Calculations on interstitial Fe in 3C-SiC in F-43m (neutral, 2 unpaired electrons) with HSE06 hybrid DFT (remark: from a small supercell, whose images affect the defect strongly) yield an on-site force constant of Fe (softest direction) of 18.3 eV/Å², an on-site force constant of Fe (intermediate direction) of 23.0 eV/Å² and an on-site force constant of Fe (stiffest direction) of 23.0 eV/Å². Calculations on $\mathrm{Fe_{Ge}}$ in zinc blende GeSi (ordered configuration, -1 charge state, spin moment 1 μ$_{B}$) with HSE06 hybrid DFT (remark: rough, as its electronic state depends on the k-points) yield an on-site force constant of Fe (softest direction) of 10.4 eV/Å², an on-site force constant of Fe (intermediate direction) of 10.4 eV/Å² and an on-site force constant of Fe (stiffest direction) of 12.3 eV/Å². With DFT (PBEsol), we obtain for $\mathrm{Fe_{i}}$ in cubic carbon (C) in Fd-3m (in the q = -2 charge state) (remark: from a small supercell, whose images affect the defect strongly) an on-site force constant of Fe (softest direction) of 39.3 eV/Å², an on-site force constant of Fe (intermediate direction) of 55.2 eV/Å² and an on-site force constant of Fe (stiffest direction) of 78.5 eV/Å². Calculations on interstitial Fe in β-Ga2O3 in C2/m (charge +1, 3 unpaired electrons) with r2SCAN meta-GGA (remark: rough, as an atom is too loosely held to be harmonic) yield an on-site force constant of Fe (softest direction) of 4.3 eV/Å², an on-site force constant of Fe (intermediate direction) of 9.2 eV/Å² and an on-site force constant of Fe (stiffest direction) of 31.1 eV/Å². Calculations on Fe on Ga's site in ZnInGaO4 in R3m (ordered model, neutral, 5 unpaired electrons) with HSE06 hybrid DFT yield an on-site force constant of Fe (softest direction) of 15.8 eV/Å², an on-site force constant of Fe (intermediate direction) of 20.2 eV/Å² and an on-site force constant of Fe (stiffest direction) of 20.2 eV/Å².